First-principles data

[r²SCAN on HSE06 geometries] 4H-carborundum in No. 186, Cl–Ga defect pair (Cl_C–Ga_Si), 4H polytype, charge +1, spin 1/2, on the hexagonal site of C and the hexagonal site of Si, about Cs symmetry, nucleus: Si with 4 C at 1.87 to 1.90 Å, 3.15 Å from the atom with the most spin, mean of 2 alike (remark: the isotropic part lacks core polarization): Fermi-contact hyperfine coupling a for silicon-29 = -23.7 MHz, anisotropic HF interaction constant b for ²⁹Si (defined by A∥ = a + 2b) = -1.55 MHz
[HSE] diamond cubic elemental silicon, Te–F defect pair (Te_Si–Fᵢ), charge 0, spin 1/2, about C3v symmetry, nucleus: Si with 1 F at 1.72 Å, 3 Si at 2.36 Å and 1 Te at 2.90 Å, 4.5 Å from the atom with the most spin (remark: the cell is far too small for this state; sensitive to the k-mesh; rough, as it's sensitive to the k-mesh; the isotropic part lacks core polarization): Fermi-contact hyperfine coupling a for silicon-29 = -32.7 MHz, anisotropic HF interaction constant b for ²⁹Si (defined by A∥ = a + 2b) = 0.07 MHz
[DD-PBE0 on HSE06 geometries] beta-Si3N4 in P63/m, Hf on Si's site next to Hf on Si's site, charge -1, spin 1/2, about C1 symmetry, nucleus: Si with 4 N at 1.67 to 1.77 Å, 3.07 Å from the atom with the most spin (remark: the isotropic part lacks core polarization): Fermi-contact hyperfine coupling a for silicon-29 = -19.5 MHz, anisotropic HF interaction constant b for ²⁹Si (defined by A∥ = a + 2b) = -1.83 MHz